Computed values

r2SCAN run on WMnCoIr in Pmmm finished: density of states at the Fermi level = 0.45 per eV per atom
r2SCAN run on PuZn₃As₃ in R3̄, #148 finished: calculated bandgap energy = 0.1 eV
r2SCAN run on SrLaPt2 in Amm2 finished: calculated bandgap energy = 0.0 eV
r2SCAN run on Ca₂Zn₃Al₆ in P6̄2m, #189 finished: L* value = 83, color coordinate a* = 0.00, colour coordinate b* = -4, CIE 1976 a,b chroma = 4